Calculated properties

Crystal & Symmetry & System & Method & Remark & Result \\
\hline
M'-YTaO₄ & P2/c & under uniaxial strain of +0.8% in the [100] direction & MACE-MPA-0+D3(BJ) (machine-learned potential) & - & energy relative to the unstrained cell 0.587 meV/atom; uniaxial stress, positive in tension 1.888 GPa \\
W2S3Se & - & sheet, +1% uniaxial strain along a shortest lattice vector & DFT (PBE) & - & lattice constant a 3.250 Å; lattice constant b 5.557 Å; mean distance to the nearest neighbour 2.437 Å; height between the outermost atoms 3.293 Å; shortest distance from Se to its first shell of neighbours 2.544 Å; longest distance from Se to its first shell of neighbours 2.549 Å \\
Ca₂AuAs & Fm3̄m & (110) in-plane biaxial strain of +3% & hybrid DFT (HSE06) & - & calculated band gap 0.16 eV \\
PbBi₄Te₇ & P3̄m1 & - & GFN1-xTB (tight binding) & - & volume 30.3 Å³ per atom \\
Cr2PI & Pmn21 & - & SCAN & doubtful: it includes the strain energy of another functional's geometry & formation energy -0.29 eV per atom \\
K₂TeOF₄ & Cmcm & P = 20 GPa & HSE06@PBE & - & calculated band gap 5.89 eV \\
Ba₂SnTiO₆ & P4/mmm & - & DFT (PBEsol) & - & calculated smallest direct gap 2.411 eV \\
MoAs & I4₁md & (001) in-plane biaxial strain of -0.5% & DFT (PBE) & - & density of states within about 0.2 eV of the Fermi level 0.709 states/eV per atom; mean Fermi velocity 3.350 10⁵ m/s; energy relative to the unstrained cell 0.756 meV/atom; mean in-plane stress, positive in tension -1.491 GPa \\
monoclinic K₂SnBr₆ & - & - & r2SCAN+rVV10 & doubtful & hole mass (harmonic mean over directions) 4.064 m_e \\
MnZnO₂ & P6̄m2 & - & MACE-MPA-0 (machine-learned potential) & not the ground state & volume 12.7 Å³ per atom \\
monoclinic InSe & - & - & rev-vdW-DF2 & - & lowest optical phonon at the zone centre (negative if imaginary) 51.63 cm⁻¹ \\
Ti4CoGe7 & I-4m2 & - & DFT (PBE) & - & lattice constant a 3.679 Å; lattice constant c 27.97 Å \\
Co₃As₄O₁₄ & P1̄ & - & PBE+U & - & largest spin moment on one atom 3.090 μB \\
Rb3Cr2F9 & P63/mmc & - & PBE+U & - & largest spin moment on one atom 2.890 μB \\
WMoCuAl₅ & P4/mmm & (001) in-plane biaxial strain of -1.6% & EAM (force field) & - & volume 16.0 Å³ per atom \\
Hf₂RuN₃ & I4/mmm & - & PET-OMat-S (machine-learned potential) & - & bulk modulus 245 GPa \\
MoGa₂B₂ & Imm2 & - & PET-MAD-S 1.6 (machine-learned potential) & - & volume 12.4 Å³ per atom \\
ScZnInO4 & R3m & - & DFT (PBEsol) & - & hole mass (harmonic mean over directions) 2.064 m_e \\
TiPdSi₂ & P2₁/m & - & DFT-LDA & - & density of states within about 0.2 eV of the Fermi level 0.337 states/eV per atom \\
Cd₂SnMgO₄ & P4mm & P = 10 GPa & PBE+D3 & - & calculated band gap 0.46 eV \\
ordered WSe₀.₅Te₁.₅ & P3m1 & ε_biax = +3.6% in the (0001) plane, all other strains zero & rVV10 & - & calculated smallest direct gap 0.497 eV \\
ordered Ta₃Ge₀.₅Si₀.₅ & Pm3̄ & (110) in-plane biaxial strain of -0.5% & SevenNet-0 (machine-learned potential) & - & energy relative to the unstrained cell 0.664 meV/atom; mean in-plane stress, positive in tension -1.248 GPa \\
GeSb₂STe₃ & - & sheet, uniaxial strain ε_xx = +1.6%, x ∥ shortest lattice vector & MACE-MPA-0 (machine-learned potential) & - & energy relative to the unstrained cell 1.116 meV/atom; uniaxial stress, positive in tension 1.008 N/m \\
Mg₂HfZrO₆ & P4/mmm & - & HSE03 & - & calculated smallest direct gap 2.311 eV \\